formula, symmetry, case, theory, remark, result, expt.
Zr3Ag4Ge2 (zirconium silver germanide), P-62m, -, rVV10, -, density of electronic states g(E) within roughly 0.2 eV on either side of the Fermi level 0.453 states/eV per atom, -
Hf2TiSe6 (hafnium titanium selenide), P-3m1, +2.4% biaxial strain parallel to (11-20), PBEsol, doubtful, density of electronic states g(E) within roughly 0.2 eV on either side of the Fermi level 0.134 states/eV per atom, -
CuO (copper oxide), P42/mmc, -, LDA, -, density of electronic states g(E) within roughly 0.2 eV on either side of the Fermi level 0.552 states/eV per atom; mean carrier speed at the Fermi energy 3.016 10⁵ m/s, -
Ag2Cu3AuSn2 intermetallic, Pm, -1% biaxial strain parallel to (001), revPBE, -, density of electronic states g(E) within roughly 0.2 eV on either side of the Fermi level 0.262 states/eV per atom, -
Co3NiCu3Zn intermetallic, P-6m2, under 8 GPa, RPBE, -, density of electronic states g(E) within roughly 0.2 eV on either side of the Fermi level 0.789 states/eV per atom; degree of spin polarisation around EF -53.26 %; largest atomic spin magnetic moment 1.501 μB, -
Hf2Ti2CN3, Pmm2, +5.4% shear deformation between [010] and [001], WC, -, density of electronic states g(E) within roughly 0.2 eV on either side of the Fermi level 0.357 states/eV per atom, -
dhcp Co, -, -, PBEsol, -, density of electronic states g(E) within roughly 0.2 eV on either side of the Fermi level 0.899 states/eV per atom; mean carrier speed at the Fermi energy 3.250 10⁵ m/s; degree of spin polarisation around EF -65.09 %; largest atomic spin magnetic moment 1.612 μB, "Co (phase not stated): ordered moment 1.71 μB (for Co, spin moment, 3d plus 4s, neutron diffraction)"
As2OTe2, P4/nmm, at 6 GPa, LDA (VWN), doubtful, density of electronic states g(E) within roughly 0.2 eV on either side of the Fermi level 0.139 states/eV per atom, -
NiZnNI, R3m, -, PBE, -, density of electronic states g(E) within roughly 0.2 eV on either side of the Fermi level 0.409 states/eV per atom; mean carrier speed at the Fermi energy 2.763 10⁵ m/s; degree of spin polarisation around EF -40.67 %; largest atomic spin magnetic moment 1.135 μB, -
Co2InSb, P21, +0.75% uniaxial strain along [001], PBEsol, "doubtful: the average over energy may be far from the value at the Fermi level itself, and can even change the other way", density of electronic states g(E) within roughly 0.2 eV on either side of the Fermi level 0.602 states/eV per atom, -
MoSi3C4, P3m1, -, GFN1-xTB (tight binding), -, density of electronic states g(E) within roughly 0.2 eV on either side of the Fermi level 0.426 states/eV per atom, -
NbMoTe3 (niobium molybdenum telluride), P21/m, -, PBE, -, density of electronic states g(E) within roughly 0.2 eV on either side of the Fermi level 0.553 states/eV per atom, -
AgGaSSe, P3m1, on the lattice of InGaSSe, r²SCAN+rVV10, -, density of electronic states g(E) within roughly 0.2 eV on either side of the Fermi level 0.376 states/eV per atom, -
VPt2Se6 (vanadium platinum selenide), C2/m, -4.5% biaxial strain parallel to (001), PBE+D3(BJ), -, density of electronic states g(E) within roughly 0.2 eV on either side of the Fermi level 0.494 states/eV per atom; degree of spin polarisation around EF 66.62 %; largest atomic spin magnetic moment 1.294 μB; total energy per atom referenced to zero strain 36.22 meV per atom; avg. in-plane stress (+ = tension) -6.182 GPa, -
CaTaNb2O6 (calcium tantalum niobium oxide), Amm2, -, LDA, doubtful, density of electronic states g(E) within roughly 0.2 eV on either side of the Fermi level 0.307 states/eV per atom, -
NbWSi4 (niobium tungsten silicide), F222, -, PBEsol, -, density of electronic states g(E) within roughly 0.2 eV on either side of the Fermi level 0.442 states/eV per atom, -
CSi9, R3m, -, PBEsol, -, density of electronic states g(E) within roughly 0.2 eV on either side of the Fermi level 0.081 states/eV per atom, -
PtCuAl2, P2/m, -, PBEsol, -, density of electronic states g(E) within roughly 0.2 eV on either side of the Fermi level 0.322 states/eV per atom; mean carrier speed at the Fermi energy 7.379 10⁵ m/s, -
YHf2Zr intermetallic, Pmm2, [001] axis strained uniaxially by +3.6%, r2SCAN, -, density of electronic states g(E) within roughly 0.2 eV on either side of the Fermi level 0.831 states/eV per atom; mean carrier speed at the Fermi energy 2.924 10⁵ m/s; total energy per atom referenced to zero strain 10.80 meV per atom; longitudinal stress in uniaxial tension (+) or compression (−) 3.763 GPa, -
CoO2 (cobalt oxide), -, atomically thin sheet, PBEsol, -, density of electronic states g(E) within roughly 0.2 eV on either side of the Fermi level 0.710 states/eV per atom; degree of spin polarisation around EF -79.81 %; largest atomic spin magnetic moment 0.763 μB, -
Zr2WGe6 (zirconium tungsten germanide), C222, +3% shear deformation between [100] and [010], PBEsol, -, density of electronic states g(E) within roughly 0.2 eV on either side of the Fermi level 0.276 states/eV per atom; total energy per atom referenced to zero strain 4.935 meV per atom; stress in shear 3.229 GPa, -
HfNb3WC5 (hafnium niobium tungsten carbide), R3m, -, r2SCAN, -, density of electronic states g(E) within roughly 0.2 eV on either side of the Fermi level 0.290 states/eV per atom, -
Mg4VN4, P-43m, -2.4% biaxial strain in the (110) plane, optB88-vdW, -, density of electronic states g(E) within roughly 0.2 eV on either side of the Fermi level 0.311 states/eV per atom; degree of spin polarisation around EF 99.85 %; largest atomic spin magnetic moment 0.969 μB, -
MnP-type NiSi, Pnma, -, r2SCAN, -, density of electronic states g(E) within roughly 0.2 eV on either side of the Fermi level 0.238 states/eV per atom, -